First-principles data

## tetragonal LiCd2AlSe4 [I-4], Ga_Al center, 1 out of 5
vdW-DF results
remark: doubtful: it includes the strain energy of another functional's geometry
substitutional energy: 1.02 eV

## rhombohedral TaS2 [R-3m], Sc_Ta center, 1 out of 8
r²SCAN-L results
remark: doubtful: it includes the strain energy of another functional's geometry
substitutional energy: -1.93 eV

## permingeatite (Cu3SbSe4), Mn_Sb center, 1 out of 4
r2SCAN results
lattice parameter a: 5.625 Å
cell length c: 11.23 Å
mean distance between the dopant and its 4 nearest neighbours: 2.462 Å
relative variation of the volume per atom: -1.941 %

## V3MnIr4 [Cmmm], Ni substituting for Ir (site 2 of 2), 1 in 16
PBEsol results
electronic density of states near the Fermi level (within about 0.4 eV): 0.916 states/eV per atom
degree of spin polarisation around E_F: -0.20 %
total spin moment m_s of the cell: 2.024 Bohr magnetons
max. atomic spin moment m_s: 1.773 Bohr magnetons